When EuK₄O₉Si₃ [Ama2, no. 40] is calculated with r2SCAN meta-GGA, the K 3p PDOS per atom integrated over occupied states is 5.9, the DOS-weighted average of E − E_VBM over occupied K 3p states is -16.52 eV, the Eu 5d PDOS per atom integrated over occupied states is 0.8, the DOS-weighted average of E − E_VBM over occupied Eu 5d states is -6.80 eV, the Eu 4f PDOS per atom integrated over occupied states is 7.0 and the DOS-weighted average of E − E_VBM over occupied Eu 4f states is -0.07 eV. When CrFeSi₂Y [I-4m2, no. 119] is calculated with r2SCAN meta-GGA, the Si 3p PDOS per atom integrated over occupied states is 3.1 and the normalized first moment of the occupied Si 3p projected density of states about EF is -3.29 eV. When Au₄Ba₂CaGe₃ [P-4m2, no. 115] is calculated with r2SCAN meta-GGA, the Ge 4p PDOS per atom integrated over occupied states is 3.5 and the normalized first moment of the occupied Ge 4p projected density of states about EF is -2.67 eV. We ran r2SCAN+rVV10 on Cs₂SSb₂Sc₂ [I4/mmm, no. 139] and found that its Sb 5p PDOS per atom integrated over occupied states is 4.3, its normalized first moment of the occupied Sb 5p projected density of states about EF is -1.61 eV, its S 3p PDOS per atom integrated over occupied states is 4.8 and its normalized first moment of the occupied S 3p projected density of states about EF is -4.58 eV. We ran r2SCAN meta-GGA on AgAsMoO₆ [P2₁2₁2₁, no. 19] and found that its Ag 4d PDOS per atom integrated over occupied states is 9.9, its DOS-weighted average of E − E_VBM over occupied Ag 4d states is -0.89 eV, its Mo 4d PDOS per atom integrated over occupied states is 3.4, its DOS-weighted average of E − E_VBM over occupied Mo 4d states is -4.71 eV, its As 4s PDOS per atom integrated over occupied states is 0.5 and its DOS-weighted average of E − E_VBM over occupied As 4s states is -9.24 eV. When Ir6Zn5Ge [Cmmm] is calculated with r2SCAN meta-GGA, the Ir 5d PDOS per atom integrated over occupied states is 8.4, the normalized first moment of the occupied Ir 5d projected density of states about EF is -2.56 eV, the Zn 3d PDOS per atom integrated over occupied states is 10, the normalized first moment of the occupied Zn 3d projected density of states about EF is -6.97 eV, the Ge 4s PDOS per atom integrated over occupied states is 1.4 and the normalized first moment of the occupied Ge 4s projected density of states about EF is -10.21 eV. When Cs2BaCdBi2 [Pmc21] is calculated with r2SCAN+rVV10, the Bi 6s PDOS per atom integrated over occupied states is 1.8, the DOS-weighted average of E − E_VBM over occupied Bi 6s states is -9.87 eV, the Bi 6p PDOS per atom integrated over occupied states is 4.7 and the DOS-weighted average of E − E_VBM over occupied Bi 6p states is -1.11 eV. We ran r2SCAN+U on GeInNi₂O₆ [P1, no. 1] and found that its Ni 3d PDOS per atom integrated over occupied states is 8.1, its DOS-weighted average of E − E_VBM over occupied Ni 3d states is -3.11 eV, its In 5s PDOS per atom integrated over occupied states is 0.5, its DOS-weighted average of E − E_VBM over occupied In 5s states is -5.64 eV, its In 5p PDOS per atom integrated over occupied states is 0.7 and its DOS-weighted average of E − E_VBM over occupied In 5p states is -4.33 eV. When As₂CaFeNi [I-4m2, no. 119] is calculated with r2SCAN meta-GGA, the Fe 3d PDOS per atom integrated over occupied states is 6.8, the normalized first moment of the occupied Fe 3d projected density of states about EF is -2.79 eV, the Ni 3d PDOS per atom integrated over occupied states is 8.9, the normalized first moment of the occupied Ni 3d projected density of states about EF is -2.02 eV, the As 4s PDOS per atom integrated over occupied states is 1.7 and the normalized first moment of the occupied As 4s projected density of states about EF is -11.89 eV. When AcCsPo₂ [R-3m, no. 166] is calculated with r2SCAN+rVV10, the Po 6p PDOS per atom integrated over occupied states is 4.7 and the DOS-weighted average of E − E_VBM over occupied Po 6p states is -1.07 eV. When BaN₃W [P2₁/c, no. 14] is calculated with r2SCAN meta-GGA, the Ba 5p PDOS per atom integrated over occupied states is 6.0, the DOS-weighted average of E − E_VBM over occupied Ba 5p states is -12.52 eV, the W 5d PDOS per atom integrated over occupied states is 3.7, the DOS-weighted average of E − E_VBM over occupied W 5d states is -4.24 eV, the N 2p PDOS per atom integrated over occupied states is 4.0 and the DOS-weighted average of E − E_VBM over occupied N 2p states is -3.45 eV. When AgAl₂Au₆ [Amm2, no. 38] is calculated with r2SCAN meta-GGA, the Ag 4d PDOS per atom integrated over occupied states is 9.9, the normalized first moment of the occupied Ag 4d projected density of states about EF is -4.37 eV, the Au 5d PDOS per atom integrated over occupied states is 9.7, the normalized first moment of the occupied Au 5d projected density of states about EF is -4.86 eV, the Al 3p PDOS per atom integrated over occupied states is 2.4 and the normalized first moment of the occupied Al 3p projected density of states about EF is -4.45 eV. When BiPO4 [I41/amd] is calculated with r2SCAN meta-GGA, the O 2p PDOS per atom integrated over occupied states is 5.0 and the DOS-weighted average of E − E_VBM over occupied O 2p states is -2.63 eV. When lead manganite [C2/c, no. 15] is calculated with r2SCAN+U, the Pb 6s PDOS per atom integrated over occupied states is 1.9, the DOS-weighted average of E − E_VBM over occupied Pb 6s states is -5.48 eV, the Pb 6p PDOS per atom integrated over occupied states is 0.8, the DOS-weighted average of E − E_VBM over occupied Pb 6p states is -3.52 eV, the Mn 3d PDOS per atom integrated over occupied states is 4.8 and the DOS-weighted average of E − E_VBM over occupied Mn 3d states is -4.30 eV. When B₃I₃O₁₃Pb₁₀ [Cc, no. 9] is calculated with r2SCAN meta-GGA, the O 2p PDOS per atom integrated over occupied states is 4.9, the DOS-weighted average of E − E_VBM over occupied O 2p states is -2.86 eV, the I 5p PDOS per atom integrated over occupied states is 5.4 and the DOS-weighted average of E − E_VBM over occupied I 5p states is -1.05 eV. We ran r2SCAN meta-GGA on C₁₂Ho₈Rh₅ [C2/m, no. 12] and found that its Ho 5d PDOS per atom integrated over occupied states is 1.9, its normalized first moment of the occupied Ho 5d projected density of states about EF is -3.63 eV, its Rh 4d PDOS per atom integrated over occupied states is 8.2, its normalized first moment of the occupied Rh 4d projected density of states about EF is -2.70 eV, its C 2p PDOS per atom integrated over occupied states is 3.1 and its normalized first moment of the occupied C 2p projected density of states about EF is -5.26 eV. We ran r2SCAN meta-GGA on NbRh₂V₅ [P-4m2, no. 115] and found that its Nb 4d PDOS per atom integrated over occupied states is 4.4, its normalized first moment of the occupied Nb 4d projected density of states about EF is -2.56 eV, its V 3d PDOS per atom integrated over occupied states is 3.9, its normalized first moment of the occupied V 3d projected density of states about EF is -1.80 eV, its Rh 4d PDOS per atom integrated over occupied states is 8.2 and its normalized first moment of the occupied Rh 4d projected density of states about EF is -3.69 eV. We ran r2SCAN+rVV10 on BrHOTl₂ [P2₁/m, no. 11] and found that its H 1s PDOS per atom integrated over occupied states is 0.3, its DOS-weighted average of E − E_VBM over occupied H 1s states is -5.50 eV, its Br 4p PDOS per atom integrated over occupied states is 5.4 and its DOS-weighted average of E − E_VBM over occupied Br 4p states is -1.86 eV. When Cu₃TiZn₉ [C2/m, no. 12] is calculated with r2SCAN meta-GGA, the Ti 3d PDOS per atom integrated over occupied states is 3.2, the normalized first moment of the occupied Ti 3d projected density of states about EF is -1.18 eV, the Cu 3d PDOS per atom integrated over occupied states is 9.8, the normalized first moment of the occupied Cu 3d projected density of states about EF is -3.51 eV, the Zn 3d PDOS per atom integrated over occupied states is 10 and the normalized first moment of the occupied Zn 3d projected density of states about EF is -7.66 eV. When LaAgAl [Imm2] is calculated with r2SCAN meta-GGA, the La 5d PDOS per atom integrated over occupied states is 2.2, the normalized first moment of the occupied La 5d projected density of states about EF is -2.09 eV, the La 4f PDOS per atom integrated over occupied states is 0.2, the normalized first moment of the occupied La 4f projected density of states about EF is -1.48 eV, the Ag 4d PDOS per atom integrated over occupied states is 9.7 and the normalized first moment of the occupied Ag 4d projected density of states about EF is -5.24 eV. We ran r2SCAN meta-GGA on CaNi₉Sr₂ [R-3m, no. 166] and found that its Ni 3d PDOS per atom integrated over occupied states is 8.9 and its normalized first moment of the occupied Ni 3d projected density of states about EF is -1.73 eV. When Cu₃DyMn₄O₁₂ [Im-3, no. 204] is calculated with r2SCAN+U, the Dy 5d PDOS per atom integrated over occupied states is 1.1, the normalized first moment of the occupied Dy 5d projected density of states about EF is -4.40 eV, the Cu 3d PDOS per atom integrated over occupied states is 9.2, the normalized first moment of the occupied Cu 3d projected density of states about EF is -4.30 eV, the Mn 3d PDOS per atom integrated over occupied states is 4.8 and the normalized first moment of the occupied Mn 3d projected density of states about EF is -5.04 eV. When In₅NiPdSr [Imm2, no. 44] is calculated with r2SCAN meta-GGA, the Ni 3d PDOS per atom integrated over occupied states is 9.0, the normalized first moment of the occupied Ni 3d projected density of states about EF is -1.66 eV, the Pd 4d PDOS per atom integrated over occupied states is 9.4, the normalized first moment of the occupied Pd 4d projected density of states about EF is -3.38 eV, the In 5s PDOS per atom integrated over occupied states is 1.1 and the normalized first moment of the occupied In 5s projected density of states about EF is -5.63 eV. We ran r2SCAN meta-GGA on Ge₃InLa₂Pt₄ [P-4m2, no. 115] and found that its Ge 4p PDOS per atom integrated over occupied states is 2.8 and its normalized first moment of the occupied Ge 4p projected density of states about EF is -3.75 eV. When Ca₂Ga₃La [Cmmm, no. 65] is calculated with r2SCAN meta-GGA, the Ga 4p PDOS per atom integrated over occupied states is 2.4 and the normalized first moment of the occupied Ga 4p projected density of states about EF is -1.49 eV. When orthorhombic ZnSnN2 [Pna21] is calculated with r2SCAN meta-GGA, the Zn 3d PDOS per atom integrated over occupied states is 10, the DOS-weighted average of E − E_VBM over occupied Zn 3d states is -5.33 eV, the Sn 5s PDOS per atom integrated over occupied states is 1.0, the DOS-weighted average of E − E_VBM over occupied Sn 5s states is -8.60 eV, the Sn 5p PDOS per atom integrated over occupied states is 1.2 and the DOS-weighted average of E − E_VBM over occupied Sn 5p states is -3.83 eV. When Np₆O₁₈Tl [P1, no. 1] is calculated with r2SCAN+U, the Tl 6s PDOS per atom integrated over occupied states is 1.9, the DOS-weighted average of E − E_VBM over occupied Tl 6s states is -3.16 eV, the Tl 6p PDOS per atom integrated over occupied states is 0.3, the DOS-weighted average of E − E_VBM over occupied Tl 6p states is -2.74 eV, the Np 6d PDOS per atom integrated over occupied states is 1.5 and the DOS-weighted average of E − E_VBM over occupied Np 6d states is -3.75 eV. When Ge₂MnTi₂ [P4/mbm, no. 127] is calculated with r2SCAN meta-GGA, the Ti 3d PDOS per atom integrated over occupied states is 3.0, the normalized first moment of the occupied Ti 3d projected density of states about EF is -1.74 eV, the Mn 3d PDOS per atom integrated over occupied states is 5.7, the normalized first moment of the occupied Mn 3d projected density of states about EF is -2.60 eV, the Ge 4s PDOS per atom integrated over occupied states is 1.4 and the normalized first moment of the occupied Ge 4s projected density of states about EF is -9.46 eV. We ran r2SCAN meta-GGA on LiPdTlZr [F-43m, no. 216] and found that its Zr 4d PDOS per atom integrated over occupied states is 3.1, its DOS-weighted average of E − E_VBM over occupied Zr 4d states is -1.71 eV, its Pd 4d PDOS per atom integrated over occupied states is 9.2, its DOS-weighted average of E − E_VBM over occupied Pd 4d states is -3.42 eV, its Tl 6s PDOS per atom integrated over occupied states is 1.3 and its DOS-weighted average of E − E_VBM over occupied Tl 6s states is -7.22 eV. When EuTiN2 [Pmmn] is calculated with r2SCAN meta-GGA, the Eu 5d PDOS per atom integrated over occupied states is 1.1, the normalized first moment of the occupied Eu 5d projected density of states about EF is -3.50 eV, the Eu 4f PDOS per atom integrated over occupied states is 6.8, the normalized first moment of the occupied Eu 4f projected density of states about EF is -0.34 eV, the Ti 3d PDOS per atom integrated over occupied states is 2.3 and the normalized first moment of the occupied Ti 3d projected density of states about EF is -4.39 eV. We ran r2SCAN meta-GGA on BaF₆HgPd [C2, no. 5] and found that its F 2p PDOS per atom integrated over occupied states is 5.7 and its DOS-weighted average of E − E_VBM over occupied F 2p states is -3.42 eV. When Pd₃RhSb₄Sr₂ [P-4m2, no. 115] is calculated with r2SCAN meta-GGA, the Sb 5p PDOS per atom integrated over occupied states is 3.7 and the normalized first moment of the occupied Sb 5p projected density of states about EF is -3.44 eV.